Relaxed structures from a DFT study of W on Ge's site at the 30° Shockley partial in Ge (Fd-3m)

They can include metastable forms and reference structures, such as a clean host or a free molecule. Learned potentials proposed many of the starting structures, and made any amorphous part.

The defect in the dipole's cell (Ge575W, charge -2, net moment 2 μB), relaxed in r2SCAN:
576
Lattice="21.4749 -19.7064 0.976 20.3655 19.7064 -0.8394 0 0 16.0607" pbc="T T T"
Ge 12.515 9.423 -0.333
Ge 28.776 10.245 -0.288
Ge 17.227 6.145 -0.159
Ge 26.501 6.959 -0.188
Ge 26.475 9.409 -0.198
Ge 14.85 10.25 -0.22
Ge 14.87 12.725 -0.211
Ge 17.284 3.686 -0.085
Ge 24.253 3.682 -0.069
Ge 24.195 6.138 -0.131
Ge 19.548 6.96 -0.129
Ge 19.527 9.419 -0.149
Ge 21.847 10.235 -0.145
Ge 21.853 12.694 -0.12
Ge 17.213 13.528 -0.135
Ge 24.169 13.514 -0.147
Ge 17.267 15.991 -0.068
Ge 24.206 15.971 -0.082
Ge 21.95 2.86 -0.043
Ge 19.61 16.812 -0.034
Ge 19.759 -0.416 0.093
Ge 15.203 0.404 0.082
Ge 22.062 0.404 0.071
Ge 19.894 -2.871 0.198
Ge 12.939 -0.432 0.163
Ge 12.973 -2.902 0.292
Ge 26.879 -2.876 0.289
Ge 29.328 -6.96 0.436
Ge 10.748 -6.303 0.458
Ge 10.743 -3.897 0.459
Ge 31.668 -3.63 0.5
Ge 8.412 -7.029 0.579
Ge 31.666 -6.114 0.551
Ge 6.143 -2.895 0.698
Ge 34.03 -2.822 0.863
Ge 6.205 -0.411 0.87
Ge 3.95 0.428 0.962
Ge 41.26 -0.42 1.077
Ge 38.961 0.416 1.112
Ge 4.231 2.885 1.187
Ge 34.229 -0.358 1.268
Ge 6.599 3.684 1.271
Ge 6.647 6.151 1.365
Ge 34.555 3.767 1.478
Ge 34.578 6.205 1.531
Ge 8.997 6.937 1.582
Ge 32.246 3.009 1.729
Ge 29.947 7.033 1.688
Ge 29.937 9.465 1.704
Ge 11.349 10.261 1.652
Ge 9.602 -0.652 1.796
Ge 11.439 2.808 1.758
Ge 13.758 3.669 1.843
Ge 13.714 6.135 1.753
Ge 27.664 6.156 1.815
Ge 16.042 6.962 1.831
Ge 16.029 9.428 1.801
Ge 25.315 10.228 1.819
Ge 25.314 12.678 1.842
Ge 18.463 2.863 1.948
Ge 25.416 2.867 1.946
Ge 27.709 3.7 1.871
Ge 20.716 6.138 1.888
Ge 23.029 6.955 1.877
Ge 23.004 9.41 1.86
Ge 18.359 10.241 1.853
Ge 18.373 12.704 1.875
Ge 20.7 13.52 1.896
Ge 23.075 16.808 1.948
Ge 20.775 3.681 1.953
Ge 20.751 15.979 1.964
Ge 16.293 -0.42 2.142
Ge 23.23 -0.419 2.093
Ge 30.061 -0.399 2.07
Ge 11.753 0.382 2.144
Ge 18.593 0.408 2.1
Ge 25.517 0.41 2.071
Ge 18.758 -16.822 2.173
Ge 21.081 -15.992 2.156
Ge 21.133 -13.532 2.237
Ge 21.067 -3.693 2.218
Ge 16.425 -2.876 2.231
Ge 23.377 -2.874 2.227
Ge 16.52 -12.691 2.297
Ge 23.46 -12.713 2.257
Ge 23.478 -10.251 2.293
Ge 16.523 -10.241 2.328
Ge 18.834 -9.422 2.289
Ge 25.807 -9.437 2.345
Ge 18.812 -6.968 2.281
Ge 25.798 -6.973 2.328
Ge 14.174 -6.165 2.348
Ge 21.124 -6.149 2.272
Ge 14.132 -3.711 2.297
Ge 28.083 -3.685 2.337
Ge 32.22 0.643 2.342
Ge 28.126 -6.15 2.414
Ge 9.583 -3.009 2.433
Ge 30.403 -2.825 2.422
Ge 30.494 -10.285 2.515
Ge 11.895 -9.457 2.455
Ge 11.882 -7.019 2.48
Ge 32.846 -6.964 2.586
Ge 7.256 -6.216 2.606
Ge 7.278 -3.778 2.651
Ge 35.191 -6.159 2.773
Ge 35.235 -3.691 2.846
Ge 7.575 0.374 2.797
Ge 37.604 -2.893 2.933
Ge 2.829 -0.426 2.955
Ge 0.544 0.416 3.001
Ge 37.882 -0.432 3.133
Ge 35.622 0.405 3.194
Ge 7.8 2.823 3.26
Ge 35.695 2.886 3.425
Ge 10.177 6.075 3.626
Ge 33.427 7.014 3.56
Ge 10.172 3.58 3.692
Ge 31.099 3.89 3.702
Ge 31.089 6.297 3.696
Ge 12.513 6.933 3.734
Ge 12.519 9.416 3.686
Ge 28.782 10.255 3.737
Ge 26.502 6.972 3.829
Ge 26.476 9.423 3.818
Ge 14.855 10.238 3.8
Ge 14.878 12.709 3.816
Ge 14.955 2.855 3.896
Ge 28.87 2.891 3.878
Ge 17.277 3.681 3.935
Ge 24.251 3.686 3.948
Ge 17.22 6.143 3.859
Ge 24.197 6.142 3.886
Ge 19.543 6.958 3.888
Ge 19.525 9.419 3.866
Ge 21.846 10.237 3.871
Ge 21.858 12.697 3.894
Ge 17.216 13.519 3.889
Ge 24.178 13.517 3.866
Ge 24.224 15.976 3.929
Ge 21.95 2.863 3.974
Ge 17.272 15.98 3.963
Ge 19.609 16.808 3.989
Ge 19.785 -0.414 4.106
Ge 26.639 -0.413 4.114
Ge 15.082 0.402 4.133
Ge 22.076 0.408 4.092
Ge 28.906 0.42 4.054
Ge 22.219 -16.82 4.152
Ge 17.632 -15.982 4.206
Ge 24.557 -15.991 4.181
Ge 17.595 -3.697 4.239
Ge 19.896 -2.87 4.215
Ge 12.773 -0.456 4.242
Ge 17.668 -13.525 4.282
Ge 24.618 -13.529 4.267
Ge 19.983 -12.704 4.256
Ge 26.958 -12.718 4.338
Ge 19.992 -10.246 4.292
Ge 15.366 -9.423 4.347
Ge 22.312 -9.428 4.298
Ge 15.346 -6.974 4.343
Ge 22.293 -6.97 4.288
Ge 17.65 -6.151 4.29
Ge 24.615 -6.155 4.32
Ge 24.561 -3.696 4.257
Ge 12.975 -2.902 4.315
Ge 26.875 -2.863 4.304
Ge 13.066 -10.263 4.429
Ge 26.986 -10.248 4.365
Ge 29.337 -6.95 4.446
Ge 29.326 -9.434 4.493
Ge 10.7 -6.169 4.485
Ge 31.675 -6.094 4.548
Ge 10.685 -3.707 4.493
Ge 31.688 -3.6 4.488
Ge 8.403 -7.01 4.601
Ge 6.185 -2.927 4.705
Ge 6.396 -0.46 4.817
Ge 34.083 -2.856 4.858
Ge 4.092 0.406 4.928
Ge 32.316 0.639 4.915
Ge 41.247 -0.426 5.136
Ge 34.466 -0.418 5.186
Ge 38.971 0.416 5.19
Ge 4.252 2.875 5.192
Ge 6.613 3.676 5.267
Ge 6.657 6.146 5.369
Ge 34.591 3.777 5.46
Ge 34.591 6.213 5.539
Ge 32.296 2.992 5.595
Ge 9.003 6.936 5.591
Ge 29.948 7.035 5.735
Ge 29.939 9.467 5.735
Ge 11.348 10.269 5.662
Ge 11.407 2.791 5.789
Ge 13.703 6.122 5.776
Ge 27.661 6.162 5.832
Ge 16.027 9.421 5.823
Ge 25.312 10.229 5.837
Ge 13.74 3.651 5.866
Ge 27.704 3.708 5.878
Ge 20.717 6.14 5.904
Ge 16.035 6.954 5.851
Ge 23.03 6.956 5.894
Ge 23.002 9.411 5.877
Ge 18.359 10.235 5.871
Ge 18.378 12.696 5.894
Ge 25.306 12.677 5.864
Ge 20.705 13.518 5.911
Ge 30.287 -0.355 5.964
Ge 18.468 2.865 5.963
Ge 25.415 2.867 5.964
Ge 20.778 3.683 5.971
Ge 20.759 15.978 5.979
Ge 23.086 16.809 5.959
Ge 16.329 -0.42 6.115
Ge 23.224 -0.418 6.127
Ge 18.619 0.411 6.096
Ge 25.511 0.411 6.113
Ge 18.759 -16.817 6.193
Ge 21.081 -15.985 6.176
Ge 21.068 -3.691 6.235
Ge 16.429 -2.876 6.24
Ge 23.378 -2.873 6.245
Ge 21.134 -13.526 6.256
Ge 16.531 -12.684 6.306
Ge 23.46 -12.703 6.275
Ge 16.527 -10.235 6.343
Ge 23.483 -10.241 6.308
Ge 18.838 -9.419 6.306
Ge 18.812 -6.965 6.301
Ge 25.81 -6.959 6.342
Ge 21.125 -6.147 6.29
Ge 14.138 -3.714 6.319
Ge 28.112 -3.658 6.342
Ge 11.58 0.358 6.268
Ge 11.896 -9.46 6.441
Ge 25.813 -9.426 6.361
Ge 11.887 -7.024 6.442
Ge 14.18 -6.167 6.357
Ge 28.143 -6.131 6.423
Ge 30.446 -2.796 6.419
Ge 30.496 -10.284 6.527
Ge 32.84 -6.951 6.597
Ge 7.247 -6.222 6.638
Ge 9.549 -2.997 6.584
Ge 7.254 -3.785 6.705
Ge 35.19 -6.167 6.792
Ge 35.24 -3.704 6.873
Ge 2.897 -0.424 6.924
Ge 7.388 0.412 6.922
Ge 37.598 -2.889 6.956
Ge 0.611 0.416 6.989
Ge 37.804 -0.42 7.179
Ge 35.528 0.447 7.241
Ge 9.529 -0.645 7.259
Ge 7.763 2.845 7.294
Ge 35.673 2.912 7.445
Ge 10.167 6.082 7.645
Ge 33.434 7.016 7.572
Ge 10.152 3.588 7.715
Ge 31.16 3.733 7.664
Ge 31.135 6.184 7.686
Ge 12.514 9.424 7.7
Ge 12.505 6.94 7.75
Ge 26.498 6.967 7.847
Ge 26.473 9.415 7.834
Ge 14.853 10.243 7.819
Ge 28.777 10.245 7.76
Ge 14.875 12.715 7.84
Ge 14.969 2.853 7.909
Ge 28.881 2.903 7.875
Ge 17.283 3.688 7.95
Ge 17.226 6.147 7.876
Ge 24.195 6.138 7.905
Ge 19.547 6.961 7.905
Ge 19.526 9.42 7.885
Ge 21.846 10.237 7.889
Ge 21.851 12.695 7.914
Ge 17.217 13.521 7.902
Ge 24.167 13.515 7.887
Ge 29.082 0.457 7.982
Ge 21.951 2.86 7.992
Ge 24.254 3.682 7.967
Ge 17.276 15.982 7.98
Ge 24.204 15.972 7.952
Ge 19.617 16.811 8.003
Ge 19.765 -0.414 8.138
Ge 26.777 -0.402 8.087
Ge 15.199 0.404 8.117
Ge 22.071 0.405 8.127
Ge 22.231 -16.818 8.164
Ge 17.624 -15.983 8.225
Ge 24.568 -15.992 8.186
Ge 19.896 -2.869 8.233
Ge 12.935 -0.431 8.196
Ge 17.665 -13.524 8.3
Ge 24.625 -13.53 8.276
Ge 19.981 -12.703 8.274
Ge 26.965 -12.724 8.348
Ge 19.996 -10.244 8.308
Ge 22.316 -9.424 8.314
Ge 22.303 -6.964 8.302
Ge 17.643 -6.147 8.308
Ge 24.626 -6.146 8.333
Ge 17.592 -3.691 8.257
Ge 24.579 -3.685 8.269
Ge 12.971 -2.902 8.324
Ge 26.901 -2.858 8.313
Ge 26.989 -10.251 8.378
Ge 13.052 -10.245 8.443
Ge 15.363 -9.427 8.363
Ge 15.337 -6.977 8.361
Ge 29.327 -9.433 8.505
Ge 29.337 -6.948 8.46
Ge 10.747 -6.302 8.491
Ge 10.741 -3.895 8.491
Ge 31.683 -3.59 8.507
Ge 8.412 -7.028 8.618
Ge 31.672 -6.087 8.565
Ge 6.141 -2.894 8.732
Ge 34.071 -2.856 8.872
Ge 6.199 -0.41 8.904
Ge 3.942 0.427 8.998
Ge 41.292 -0.423 9.126
Ge 34.405 -0.42 9.218
Ge 39.008 0.414 9.182
Ge 4.228 2.885 9.22
Ge 6.597 3.685 9.302
Ge 6.647 6.152 9.396
Ge 34.574 3.762 9.499
Ge 34.588 6.201 9.554
Ge 8.996 6.94 9.611
Ge 32.279 2.967 9.678
Ge 29.978 6.982 9.725
Ge 29.952 9.428 9.736
Ge 11.345 10.275 9.678
Ge 9.598 -0.652 9.826
Ge 11.438 2.808 9.789
Ge 13.713 6.136 9.784
Ge 27.675 6.158 9.84
Ge 16.028 9.428 9.841
Ge 13.756 3.67 9.875
Ge 27.725 3.709 9.892
Ge 20.716 6.138 9.921
Ge 16.04 6.963 9.866
Ge 23.03 6.955 9.911
Ge 23.004 9.41 9.892
Ge 18.357 10.242 9.889
Ge 25.316 10.227 9.853
Ge 18.371 12.704 9.915
Ge 25.314 12.677 9.874
Ge 20.698 13.521 9.931
Ge 18.465 2.863 9.981
Ge 25.439 2.864 9.974
Ge 20.777 3.681 9.987
Ge 20.749 15.98 10.004
Ge 23.073 16.808 9.985
Ge 23.302 -0.41 10.128
Ge 30.183 -0.398 10.053
Ge 18.592 0.409 10.135
Ge 25.623 0.41 10.109
Ge 32.403 0.585 10.106
Ge 18.758 -16.819 10.21
Ge 21.08 -15.99 10.189
Ge 21.081 -3.686 10.248
Ge 16.291 -0.42 10.175
Ge 11.749 0.383 10.176
Ge 21.136 -13.53 10.27
Ge 16.526 -12.688 10.326
Ge 23.462 -12.71 10.288
Ge 23.481 -10.248 10.323
Ge 18.838 -9.418 10.319
Ge 18.818 -6.963 10.311
Ge 21.132 -6.143 10.302
Ge 14.131 -3.713 10.328
Ge 16.424 -2.876 10.262
Ge 23.396 -2.867 10.258
Ge 16.527 -10.239 10.357
Ge 25.81 -9.434 10.374
Ge 25.804 -6.969 10.356
Ge 14.174 -6.167 10.379
Ge 28.133 -6.148 10.44
Ge 28.105 -3.683 10.358
Ge 30.493 -10.281 10.544
Ge 11.897 -9.462 10.484
Ge 11.883 -7.023 10.51
Ge 9.582 -3.009 10.465
Ge 30.427 -2.831 10.457
Ge 32.838 -6.944 10.616
Ge 7.256 -6.218 10.642
Ge 7.277 -3.779 10.684
Ge 35.184 -6.145 10.813
Ge 7.573 0.376 10.828
Ge 35.218 -3.675 10.905
Ge 37.595 -2.887 10.968
Ge 2.827 -0.426 11.001
Ge 0.541 0.414 11.057
Ge 37.872 -0.429 11.18
Ge 35.602 0.383 11.264
Ge 7.799 2.825 11.291
Ge 35.678 2.868 11.461
Ge 33.433 7.001 11.587
Ge 10.17 3.582 11.722
Ge 10.175 6.078 11.655
Ge 31.124 6.202 11.731
Ge 12.514 9.424 11.714
Ge 31.178 3.756 11.752
Ge 12.51 6.939 11.763
Ge 26.482 9.415 11.848
Ge 14.849 10.25 11.836
Ge 28.792 10.234 11.764
Ge 14.954 2.854 11.926
Ge 28.893 2.896 11.898
Ge 17.219 6.141 11.891
Ge 24.205 6.137 11.914
Ge 19.543 6.958 11.919
Ge 26.512 6.963 11.859
Ge 19.525 9.418 11.898
Ge 21.846 10.237 11.902
Ge 14.865 12.724 11.856
Ge 21.859 12.696 11.926
Ge 17.207 13.527 11.924
Ge 24.178 13.515 11.898
Ge 21.961 2.862 12.002
Ge 17.276 3.68 11.966
Ge 24.266 3.681 11.976
Ge 17.256 15.989 12.002
Ge 24.225 15.974 11.961
Ge 19.596 16.81 12.025
Ge 19.802 -0.414 12.13
Ge 22.102 0.407 12.111
Ge 29.088 0.44 12.121
Ge 22.213 -16.82 12.188
Ge 17.612 -15.985 12.24
Ge 24.553 -15.992 12.213
Ge 19.902 -2.87 12.242
Ge 26.783 -0.413 12.167
Ge 15.077 0.401 12.162
Ge 17.666 -13.528 12.315
Ge 24.616 -13.531 12.299
Ge 19.981 -12.703 12.288
Ge 19.995 -10.244 12.322
Ge 22.315 -9.424 12.328
Ge 22.302 -6.963 12.318
Ge 17.652 -6.151 12.32
Ge 24.626 -6.148 12.35
Ge 17.599 -3.697 12.268
Ge 24.584 -3.684 12.287
Ge 12.974 -2.905 12.345
Ge 26.914 -2.872 12.34
Ge 12.77 -0.458 12.272
Ge 26.956 -12.72 12.369
Ge 26.984 -10.25 12.396
Ge 15.366 -9.428 12.376
Ge 15.347 -6.977 12.373
Ge 13.066 -10.273 12.457
Ge 29.322 -9.436 12.523
Ge 29.331 -6.954 12.478
Ge 10.701 -6.174 12.514
Ge 10.685 -3.711 12.523
Ge 31.676 -3.595 12.542
Ge 8.408 -7.025 12.63
Ge 31.66 -6.086 12.584
W 31.81 0.784 12.595
Ge 6.185 -2.925 12.736
Ge 34.025 -2.75 12.872
Ge 6.398 -0.459 12.85
Ge 4.096 0.406 12.964
Ge 34.064 -0.239 13.094
Ge 41.214 -0.425 13.188
Ge 38.925 0.413 13.249
Ge 4.252 2.876 13.224
Ge 6.612 3.676 13.298
Ge 6.656 6.146 13.4
Ge 34.573 3.779 13.505
Ge 34.588 6.213 13.573
Ge 9.002 6.938 13.622
Ge 11.345 10.274 13.694
Ge 11.407 2.791 13.818
Ge 32.328 2.884 13.784
Ge 13.702 6.124 13.803
Ge 29.967 6.995 13.757
Ge 29.948 9.435 13.758
Ge 13.739 3.652 13.894
Ge 27.725 3.693 13.916
Ge 20.719 6.138 13.932
Ge 27.671 6.148 13.862
Ge 16.033 6.954 13.88
Ge 23.032 6.954 13.919
Ge 16.026 9.421 13.851
Ge 23.004 9.408 13.904
Ge 18.357 10.237 13.901
Ge 25.315 10.223 13.866
Ge 18.376 12.699 13.923
Ge 25.309 12.672 13.893
Ge 20.704 13.519 13.941
Ge 18.47 2.863 13.99
Ge 25.429 2.866 13.994
Ge 20.781 3.681 13.996
Ge 20.757 15.979 14.008
Ge 23.084 16.808 13.989
Ge 16.329 -0.422 14.138
Ge 23.252 -0.419 14.142
Ge 18.62 0.409 14.114
Ge 25.55 0.41 14.129
Ge 18.74 -16.821 14.227
Ge 21.066 -15.989 14.209
Ge 21.127 -13.53 14.288
Ge 16.527 -12.685 14.339
Ge 23.453 -12.708 14.306
Ge 23.477 -10.247 14.339
Ge 18.837 -9.419 14.336
Ge 18.814 -6.965 14.33
Ge 21.127 -6.147 14.319
Ge 14.138 -3.717 14.348
Ge 21.073 -3.69 14.263
Ge 16.429 -2.878 14.267
Ge 23.385 -2.874 14.272
Ge 30.444 -0.375 14.306
Ge 11.581 0.358 14.298
Ge 16.527 -10.237 14.373
Ge 25.807 -9.434 14.392
Ge 25.804 -6.97 14.375
Ge 14.18 -6.171 14.386
Ge 28.109 -3.682 14.391
Ge 11.898 -9.468 14.469
Ge 11.887 -7.031 14.471
Ge 28.133 -6.148 14.459
Ge 30.434 -2.832 14.503
Ge 30.494 -10.283 14.558
Ge 32.831 -6.947 14.627
Ge 9.551 -2.999 14.614
Ge 7.249 -6.224 14.661
Ge 7.256 -3.788 14.731
Ge 35.166 -6.121 14.819
Ge 35.191 -3.638 14.886
Ge 37.56 -2.869 14.985
Ge 2.894 -0.424 14.955
Ge 0.606 0.415 15.02
Ge 7.394 0.413 14.951
Ge 37.646 -0.394 15.203
Ge 35.3 0.451 15.221
Ge 9.532 -0.646 15.289
Ge 7.765 2.846 15.324
Ge 35.645 2.898 15.489
Ge 33.426 7.014 15.607
Ge 10.154 3.589 15.744
Ge 10.168 6.082 15.675
Ge 31.142 3.745 15.757
Ge 31.123 6.192 15.751
Ge 12.506 6.939 15.78
Ge 14.969 2.853 15.936
Ge 28.873 2.876 15.928
Ge 28.977 0.418 16.072
Ge 22.227 -16.82 16.191
Ge 24.565 -15.993 16.216
Ge 26.698 -0.425 16.156
Ge 17.602 -15.993 16.262
Ge 17.653 -13.533 16.332
Ge 24.622 -13.532 16.306
Ge 19.972 -12.71 16.305
Ge 19.99 -10.251 16.338
Ge 22.309 -9.431 16.345
Ge 22.295 -6.972 16.334
Ge 17.642 -6.149 16.337
Ge 17.59 -3.693 16.285
Ge 24.562 -3.698 16.302
Ge 26.963 -12.728 16.378
Ge 26.985 -10.256 16.409
Ge 15.36 -9.429 16.393
Ge 15.336 -6.979 16.391
Ge 24.616 -6.157 16.365
Ge 13.049 -10.247 16.476
Ge 29.322 -9.441 16.539
